Simulation summary

butanal adsorbed on bare Mo(110) (molecular adsorption, coverage 0.89 nm⁻²) was studied in vdW-DF2, where its shortest O-Mo bond length between adsorbate and surface equals 2.12 angstrom. CO on bare beta-Mo2N(001) (molecular adsorption, coverage 0.69 nm⁻²) was studied in r2SCAN+rVV10 (remark: the surface is metastable, as it has a lower form), where its shortest O-Mo bond length between adsorbate and surface equals 2.32 angstrom, its shortest C-Mo bond length between adsorbate and surface equals 2.14 angstrom and its largest C-O bond length change upon adsorption equals 0.147 angstrom.